Formula; Case; Theory; Remark; Result
Cp adsorbed on Mo(110) precovered with 11.4 O per nm²; in-plane cell area 1.75 nm²; rev-vdW-DF2; the layer has a lower arrangement that the search missed; "net atoms-in-molecules (AIM) charge of the adsorbate -0.24 e; Δφ on adsorption -0.64 eV; upper end of the adsorbate's harmonic vibrational spectrum 3132 1/cm"
Ru(hfac)(CO)2 adsorbed on Ru(0001); hfac: hexafluoroacetylacetonate; rev-vdW-DF2; -; "net atoms-in-molecules (AIM) charge of the adsorbate -1.42 e; change in work function due to adsorption of one adsorbate per 1.59 nm² 0.37 eV; upper end of the adsorbate's harmonic vibrational spectrum 3050 1/cm"
chemisorbed O atom on acac-modified Ir(111) (ligand density 1.9 nm⁻²); 1.61 nm² cell, acac: acetylacetonate; rev-vdW-DF2; -; "net atoms-in-molecules (AIM) charge of the adsorbate -0.80 e; Δφ on adsorption 0.10 eV; upper end of the adsorbate's harmonic vibrational spectrum 488 1/cm"
Si(100)-(2×1) with one H on each dimer atom and adsorbed SiH3(NiPr2); not dissociated, surface concentration 0.85E14 cm-2; r²SCAN+rVV10; -; "net QTAIM charge of the adsorbate -0.01 e; vacuum level shift upon adsorption -0.30 eV"
HCOOH adsorbed on the (111) face of rhodium already covered with 1.9 cyclopentadienyl ligands per square nanometer; in-plane cell area 1.57 nm²; rev-vdW-DF2; an adsorbed state may be short-lived; "net atoms-in-molecules (AIM) charge of the adsorbate -0.09 e; Δφ on adsorption -0.21 eV; upper end of the adsorbate's harmonic vibrational spectrum 2959 1/cm"
AlMe adsorbed on α-cristobalite SiO2(101) with 4.9 single silanols per nm²; coverage 0.61 per nm², intact; r²SCAN+rVV10; -; "net QTAIM charge of the adsorbate 0.27 e; vacuum level shift upon adsorption 0.19 eV"